DFT results

- Sr₃Ru₂SnO₉ (space group P4/mmm, #123), +1% biaxial strain in the (110) plane: PBE spin polarization near the Fermi level -19.70 %, max. atomic spin moment ms 1.430 μB, strain energy per atom 2.099 meV atom⁻¹, mean in-plane stress (negative in compression) 2.778 GPa
- rock-salt TiN (space group Fm-3m): PBEsol Poisson's ratio (Hill) 0.229, polycrystalline longitudinal sound velocity 10.13 km s⁻¹, transverse wave speed cT in a polycrystalline solid 6.009 km s⁻¹, θD from the mean sound velocity 942.0 K [measured: Poisson's ratio 0.19 (polycrystal, 298 K), longitudinal speed of sound 9.4 km/s (Brillouin scattering), transverse speed of sound 5.72 km/s (Brillouin scattering), Debye temperature 650 K]